Calculated properties

[r2SCAN0] trigonal LaAuCdSb₂ (P3m1, #156): calculated minimum direct energy gap = 1.296 eV
[MACE-MPA-0+D3(BJ) (machine-learned potential)] monoclinic Ba₂In₂O₅ (P2₁/c, #14): B0 = 40 GPa
[DFT-PBEsol] Zr2N2Se (P63/mmc): lowest optical phonon frequency at Γ (imaginary shown as negative) = 74.17 cm⁻¹
[PET-OMat-S (machine-learned potential)] monoclinic Mg₃Hg₂Se₃Te₂ (Cm, #8): average volume per atom = 31 Å³/atom
[DFT-PBEsol] rhombohedral KGdTe₂ (R3̄m, #166), -0.8% [0001] uniaxial strain: lowest optical phonon frequency at Γ (imaginary shown as negative) = 90.00 cm⁻¹
[DFT-r2SCAN] BaCaCdSb2 (Cmc21): calculated VBM–CBM gap = 0.6 eV
[r2SCAN+D4+SOC] monoclinic Mg₃BiClI₂ (Pm, #6): directionally averaged hole effective mass (harmonic mean) = 0.345 m_e
[DFT-r2SCAN] monoclinic Cd₃Zn₂SeS₃Te (Cm, #8): CBM effective mass = 0.13 m_e
[DFT-r2SCAN] tetragonal ZnSe (P4₂/mnm, #136): formation energy from the elements = -0.8 eV/atom [lab value: ZnSe (stilleite, F-43m): formation enthalpy -163 kJ/mol, or -0.845 eV/atom]
[HSE03+SOC] orthorhombic AgLaY (Cmcm, #63), in the MgLaY lattice: density of electronic states g(E) within roughly 0.2 eV on either side of the Fermi level = 1.082 states/eV per atom
[DFT-PBEsol] tetragonal Rb₃KTe₂ (P4̄m2, #115): CBM effective mass = 0.29 m_e
[DFT-r2SCAN] orthorhombic InGa₂AlAs₄ (Amm2, #38): calculated minimum direct energy gap = 0.820 eV
[MACE-MPA-0 (machine-learned potential)] monoclinic Cs₂BaSn₂Te₄ (C2/m, #12): B0 = 13 GPa
[DFT-PBEsol] tetragonal Rb₂Na₂SeTe (P4mm, #99): GH = 10.06 GPa, E_Hill = 25.63 GPa, c11 = 35.23 GPa, c12 = 6.59 GPa, c13 = 14.31 GPa
[HSE12] cubic Mg₃NF₃ (Pm3̄m, #221): calculated minimum direct energy gap = 5.878 eV
[DFT (LDA)] trigonal Re₃S₃Se₂Te (P3m1, #156) (remark: doubtful): average volume per atom = 19 Å³/atom
[DFT-HSE06] hexagonal Hf₄C₂AsTe (P6̄m2, #187): calculated VBM–CBM gap = 0.0 eV
[RPA@r2SCAN] B1 AlP: formation energy from the elements = -0.5 eV/atom [lab value: AlP (F-43m): formation enthalpy -164.5 kJ/mol (298 K, relative to white phosphorus)]
[rigid-ion Morse (force field)] triclinic Ca₂SiGe₃O₁₀ (P1̄, #2): speed of sound (shear waves, polycrystal) = 2.842 km/s, θD from the mean sound velocity = 420.6 K
[TASK] triclinic AuGaTe₂ (P1, #1), (001) biaxial strain, ε = +1%: calculated VBM–CBM gap = 0.9 eV
[DFT-PBEsol] tetragonal ReAlSn (I4mm, #107): formation energy from the elements = 0.0 eV/atom
[EAM (force field)] tetragonal TaMo₄ (I4/m, #87) (remark: without LO-TO splitting): maximum zone-center phonon frequency (no LO-TO splitting) = 253 cm⁻¹
[DFT (LDA)] TiV4W (F-43m), +2% biaxial strain in the (001) plane: average volume per atom = 14 Å³/atom
[rev-vdW-DF2] L12 NbIr₃, uniaxial ε_[110] = +3%, ε⊥ = 0: calculated VBM–CBM gap = 0.0 eV
[DFT-PBEsol] orthorhombic Cu₂CdZrS₂Se₂ (Fmm2, #42): lowest optical phonon frequency at Γ (imaginary shown as negative) = 45.66 cm⁻¹
[DFT-r2SCAN] monoclinic Al₂InGa₂As₅ (Cm, #8): CBM effective mass = 0.08 m_e
[PET-OMAD-S (machine-learned potential)] Sr2RuH6 (Fm-3m) (remark: without LO-TO splitting): maximum zone-center phonon frequency (no LO-TO splitting) = 1771 cm⁻¹
[DFT-r2SCAN] MgSiO₃ post-perovskite (Cmcm, #63): lowest optical phonon frequency at Γ (imaginary shown as negative) = 206.8 cm⁻¹, directionally averaged lattice thermal conductivity κL at room temperature = 16.76 W/m·K, isotopically pure lattice thermal conductivity κ_pure at room temperature, averaged over x, y and z = 17.05 W/m·K [lab value: MgSiO3 (enstatite, Pbca): thermal conductivity 4.47 W/(m K) (293 K)]
[optB86b-vdW] tetragonal RuNiAgAl₂ (I4mm, #107), +2.25% (001) biaxial strain, out-of-plane dimension fixed: density of electronic states g(E) within roughly 0.2 eV on either side of the Fermi level = 0.423 states/eV per atom, ΔE vs. the undeformed cell = 14.66 meV atom⁻¹, half-trace of the in-plane stress tensor (compression negative) = 7.316 GPa
[DFT-PBEsol] orthorhombic SrLaIr (Cmcm, #63): B0 = 38 GPa
[DFT (LDA)] monoclinic InPt₂Si₂ (C2/m, #12) (remark: doubtful: it includes the strain energy of another functional's geometry): formation energy from the elements = -0.5 eV/atom
[optB88-vdW] trigonal GaGe₂SbSe₅ (P3m1, #156): density of electronic states g(E) within roughly 0.2 eV on either side of the Fermi level = 0.346 states/eV per atom